Simulation summary

| compound | space group | case | functional | result |
|---|---|---|---|---|
| InVO₄ | Cmcm, no. 63 | +0.75% (100) biaxial strain | PET-MAD-S 1.6+D3(BJ) (machine-learned potential) | strain energy Es 0.558 meV/atom; average in-plane normal stress (+ tensile, − compressive) 0.896 GPa |
| cubic GaN | - | -0.8% (001) biaxial strain | WC | strain energy Es 1.369 meV/atom; average in-plane normal stress (+ tensile, − compressive) -2.044 GPa |
| Cs₂SeI₄ | I4/mmm, no. 139 | -1.2% (001) biaxial strain | optB88-vdW | strain energy Es 0.899 meV/atom; average in-plane normal stress (+ tensile, − compressive) -0.223 GPa |
| HgCd₃O₄ | Pmmm, no. 47 | +3% [010] uniaxial strain | PET-OMat-S (machine-learned potential) | strain energy Es 2.763 meV/atom; stress along the uniaxial loading direction (positive for tension) 2.073 GPa |
| NbAsP | C2/m, no. 12 | applied [001]–[010] shear of +1.2% | AM05 | strain energy Es 0.819 meV/atom; shearing stress 1.311 GPa |
| BeS | P4₂/mnm, no. 136 | +1% [001] uniaxial strain | PBEsol | strain energy Es 0.675 meV/atom; stress along the uniaxial loading direction (positive for tension) 1.609 GPa |
| calcium ferrite-type SrIn₂O₄ | - | under biaxial strain of +1.6% in the (001) plane, other dimensions fixed | PBEsol | strain energy Es 6.503 meV/atom; average in-plane normal stress (+ tensile, − compressive) 4.750 GPa |
| Ge₂N₂O | Imm2, no. 44 | -0.8% (001) biaxial strain | LDA | strain energy Es 1.300 meV/atom; average in-plane normal stress (+ tensile, − compressive) -1.787 GPa |
| GeSi₃ | P6̄m2, no. 187 | -1% (0001) biaxial strain | PET-MAD-S 1.6 (machine-learned potential) | strain energy Es 2.649 meV/atom; average in-plane normal stress (+ tensile, − compressive) -2.089 GPa |
| chalcopyrite CdGeP2 | I-42d | +0.5% biaxial strain in the (001) plane | LDA | strain energy Es 0.307 meV/atom; average in-plane normal stress (+ tensile, − compressive) 0.503 GPa |
| Sr₂ScNbO₆ | C2/m, no. 12 | applied [001]–[010] shear of +1.2% | MACE-MPA-0 (machine-learned potential) | strain energy Es 0.340 meV/atom; shearing stress 0.662 GPa |
| Ga₃Al₂As₃P₂ | Cm, no. 8 | applied [001]–[010] shear of +2.25% | SG4 | strain energy Es 1.907 meV/atom; shearing stress 1.258 GPa |
| CaNb₂O₆ | C2/m, no. 12 | +1% (001) biaxial strain | PBEsol | strain energy Es 1.821 meV/atom; average in-plane normal stress (+ tensile, − compressive) 2.135 GPa |
| MgZn₂S₂Se | I4̄m2, no. 119 | applied [110]–[001] shear of +0.75% | LDA | strain energy Es 0.119 meV/atom; shearing stress 0.243 GPa |
| Ba₂CaZn₃O₃S₃ | R3, no. 146 | -3% (0001) biaxial strain | PBEsol | strain energy Es 14.81 meV/atom; average in-plane normal stress (+ tensile, − compressive) -4.193 GPa |
| stannite Ag₂ZnSnS₄ | - | under biaxial strain of +1.5% in the (001) plane, other dimensions fixed | BEEF-vdW | strain energy Es 3.138 meV/atom; average in-plane normal stress (+ tensile, − compressive) 1.454 GPa |
| KNa2Au3SbP | R3m | -0.8% biaxial strain in the (0001) plane | PBEsol | strain energy Es 0.510 meV/atom; average in-plane normal stress (+ tensile, − compressive) -0.440 GPa |
| Al₃Ga₂Sb₂As₃ | Cm, no. 8 | under biaxial strain of +1% in the (001) plane, other dimensions fixed | PET-OMAD-S (machine-learned potential) | strain energy Es 2.140 meV/atom; average in-plane normal stress (+ tensile, − compressive) 1.327 GPa |
| MgZnSe₂ | R3m, no. 160 | under biaxial strain of +3% in the (0001) plane, other dimensions fixed | PET-OMat-S (machine-learned potential) | strain energy Es 15.43 meV/atom; average in-plane normal stress (+ tensile, − compressive) 3.050 GPa |
| Cd₃Hg₃Se₅Te | P3m1, no. 156 | -1.5% (101̄0) biaxial strain | PBEsol | strain energy Es 2.531 meV/atom; average in-plane normal stress (+ tensile, − compressive) -0.957 GPa |
| ScGaAlN₃ | Imm2, no. 44 | ε = +1.5% along [010], all other strain components zero | PET-OMat-S (machine-learned potential) | strain energy Es 2.117 meV/atom; stress along the uniaxial loading direction (positive for tension) 4.392 GPa |
| MgCdZn₂Se₂S₂ | C2, no. 5 | -1.5% (001) biaxial strain | LDA | strain energy Es 2.691 meV/atom; average in-plane normal stress (+ tensile, − compressive) -1.265 GPa |
| ZnTe | F-43m | +1% uniaxial strain along [111] | LDA+SOC | strain energy Es 0.724 meV/atom; stress along the uniaxial loading direction (positive for tension) 0.861 GPa |
| rutile GeO2 | P42/mnm | +2.4% uniaxial strain along [110] | r²SCAN | strain energy Es 6.866 meV/atom; stress along the uniaxial loading direction (positive for tension) 10.02 GPa |
| BaCaIn₂Al₂Te₈ | P422, no. 89 | -3% (001) biaxial strain | rSCAN | strain energy Es 11.16 meV/atom; average in-plane normal stress (+ tensile, − compressive) -1.712 GPa |
| BaMg2SeS2 | Immm | +1.5% uniaxial strain along [001] | LDA | strain energy Es 1.326 meV/atom; stress along the uniaxial loading direction (positive for tension) 1.319 GPa |
| ZrNbAs | I4/mmm, no. 139 | +1.6% (001) biaxial strain | PET-OMAD-S (machine-learned potential) | strain energy Es 7.051 meV/atom; average in-plane normal stress (+ tensile, − compressive) 3.846 GPa |
| c-BN | - | applied [110]–[001] shear of +1.5% | SevenNet-l3i5 (machine-learned potential) | strain energy Es 1.451 meV/atom; shearing stress 5.233 GPa |
| InBN2 | P-4m2 | +3% uniaxial strain along [001], other dimensions held | SevenNet-l3i5+D3(BJ) (machine-learned potential) | strain energy Es 9.892 meV/atom; stress along the uniaxial loading direction (positive for tension) 10.21 GPa |
| K₂ZnGeCl₆ | R3, no. 146 | under biaxial strain of +3% in the (101̄0) plane, other dimensions fixed | r²SCAN | strain energy Es 2.925 meV/atom; average in-plane normal stress (+ tensile, − compressive) 0.487 GPa |
| CdSbO₂F | P2₁/m, no. 11 | +0.5% (100) biaxial strain | r2SCAN+D3(BJ) | strain energy Es 0.332 meV/atom; average in-plane normal stress (+ tensile, − compressive) 0.701 GPa |
| Co₂MnNiB₂ | Fmm2, no. 42 | applied [001]–[100] shear of +2.25% | MACE-MPA-0 (machine-learned potential) | strain energy Es 1.454 meV/atom; shearing stress 2.343 GPa |